Simulation summary

Task: estimate the B1WC result for kesterite-type CZTS (-1.5% uniaxial strain along [001]).
Answer: calculated E_g^dir 1.196 eV

Q: What does BLYP+D3(BJ) give for potassium azide (space group R-3m, no. 166)?
A: The calculated E_g^dir is 4.329 eV.

Task: estimate the GW (G₀W₀@r2SCAN) result for SrZnGa2O5 (space group C2).
Answer: calculated E_g^dir 3.771 eV

Q: What does DSH give for CdI2-type hafnium disulfide (+3% uniaxial strain along [1-100])?
A: The calculated E_g^dir is 2.687 eV.

Task: estimate the DD-RSH-CAM result for NaIF (space group I4/mmm, no. 139).
Answer: calculated E_g^dir 3.116 eV

Q: What does DFT-LDA give for Sn2SeS3 (space group R-3m) (+2.4% biaxial strain in the (0001) plane)?
A: The calculated E_g^dir is 0.575 eV.

Task: estimate the HSE06 hybrid DFT result for Ga3InP2As2 (space group Pm, no. 6) (on the lattice of InGa3P2Sb2).
Answer: calculated E_g^dir 0.402 eV

Q: What does evGW0@r2SCAN give for BAl4Sb5 (space group I-4)?
A: The calculated E_g^dir is 2.127 eV.

Q: What does HSE06 hybrid DFT give for CsBeAs (space group P-6m2)?
A: The calculated E_g^dir is 1.619 eV.

Q: What does r2SCAN+D3(BJ)-ATM give for GaScO3 (space group Pcca, no. 54)?
A: The calculated E_g^dir is 4.365 eV.

Q: What does WC give for Pb5SSe3Te (space group I4mm, no. 107) (-2.25% uniaxial strain along [001])?
A: The calculated E_g^dir is 0.199 eV.

Q: What does DD-r2SCANH give for Al4TeSeS2 (space group R3m, no. 160) (at 1 GPa)?
A: The calculated E_g^dir is 2.545 eV.

Task: estimate the evGW0@r2SCAN result for AlB4N5 (space group I-4m2, no. 119) (+1% uniaxial strain along [110]).
Answer: calculated E_g^dir 5.279 eV

Q: What does PBE0 give for Zn2KRbAs2 (space group P-3m1, no. 164)?
A: The calculated E_g^dir is 1.754 eV.

Task: estimate the HSE06+D3 result for TeSe2 (space group C2, no. 5) (-3% uniaxial strain along [010]) (remark: doubtful: the cell may not be fully relaxed).
Answer: calculated E_g^dir 1.716 eV

Q: What does HSE06 hybrid DFT give for alumina (space group P6_3/mmc, no. 194) (at 4 GPa)?
A: The calculated E_g^dir is 6.350 eV.
In the lab, Al2O3 (hR10, R-3c) at ambient pressure shows a band gap of 8.7 eV (ceramic, >99% purity).